Calculations on rhombohedral NbHf2YC2N2 (#166) with r2SCAN yield a bulk modulus B of 245 GPa.
Calculations on triclinic mercury titanium tantalum oxide (Hg4Ti6Ta4O25) (#2) with r²SCAN+U yield a bulk modulus B of 90 GPa.
With r2SCAN, we obtain for tetragonal cesium copper gold phosphide (CsCu5AuP2) (#129) a bulk modulus B of 50 GPa.
Calculations on Ba4Zr4Al14Te (P2/m) with r2SCAN yield a bulk modulus B of 36 GPa.
Calculations on BiCuMo3O12 (P21/c) with r2SCAN yield a bulk modulus B of 14 GPa.
Calculations on monoclinic Al2Au6MgAg3O6 (#8) with r2SCAN yield a bulk modulus B of 150 GPa.
With PBEsol, we obtain for monoclinic potassium scandium sulfide (K4Sc14S21) (#12) a bulk modulus B of 47 GPa.
With r2SCAN, we obtain for tetragonal Ca-Fe-Pt compound CaFe4Pt2 (#136) a bulk modulus B of 126 GPa.
Calculations on monoclinic strontium platinum oxide (SrPt3O6) (#12) with r2SCAN yield a bulk modulus B of 93 GPa.
Calculations on monoclinic FeN2O6 (#15) with r²SCAN+U+rVV10 yield a bulk modulus B of 39 GPa.
Calculations on orthorhombic ordered BeGe0.4Si0.6N2 (#33) with r2SCAN yield a bulk modulus B of 224 GPa.
With r2SCAN, we obtain for orthorhombic iron cobalt silicide (Fe2CoSi3) (#65) a bulk modulus B of 238 GPa.
Calculations on tetragonal Ca-Ni-Zn compound CaNi3Zn8 (#141) with r2SCAN yield a bulk modulus B of 100 GPa.
Calculations on tetragonal titanium vanadium molybdenum oxide (TiV2MoO10) (#75) with r²SCAN+U yield a bulk modulus B of 37 GPa.
With r2SCAN, we obtain for orthorhombic TaTi5C2N4 (#65) a bulk modulus B of 297 GPa.
With r²SCAN+rVV10, we obtain for monoclinic W2ZrSrBa2O5N4 (#9) a bulk modulus B of 137 GPa.